Task: estimate the DFT (r2SCAN) result for Li7Sn2 (space group Cmmm).
Answer: average Bader charge of Li 0.84 e and average Bader charge of Sn -2.96 e

Task: estimate the r²SCAN+rVV10 result for In2GaAlSe6 (space group C2/c).
Answer: average Bader charge of In 1.22 e, average Bader charge of Ga 1.07 e, average Bader charge of Al 2.22 e and average Bader charge of Se -0.96 e

Task: estimate the DFT (r2SCAN) result for VAl8 (space group I4/mmm).
Answer: average Bader charge of V 0.27 e and average Bader charge of Al -0.03 e

Q: What does DFT (r2SCAN) give for MgRu2Sn (space group P4/mmm)?
A: The average Bader charge of Mg is 1.60 e, the average Bader charge of Ru is -1.00 e and the average Bader charge of Sn is 0.41 e.

Q: What does r²SCAN+rVV10 give for NbTeSe (space group R3m)?
A: The average Bader charge of Nb is 1.36 e, the average Bader charge of Te is -0.54 e and the average Bader charge of Se is -0.82 e.

Q: What does DFT (r2SCAN) give for La2Pd5Zn3 (space group Ibam)?
A: The average Bader charge of La is 1.58 e, the average Bader charge of Pd is -0.73 e and the average Bader charge of Zn is 0.16 e.

Task: estimate the DFT (r2SCAN) result for NaSr2IrO6 (space group P21/c).
Answer: average Bader charge of Na 0.87 e, average Bader charge of Sr 1.64 e, average Bader charge of Ir 2.42 e and average Bader charge of O -1.10 e

Task: estimate the DFT (r2SCAN) result for VNi4Zn3 (space group P4/mmm).
Answer: average Bader charge of V 0.89 e, average Bader charge of Ni -0.38 e and average Bader charge of Zn 0.21 e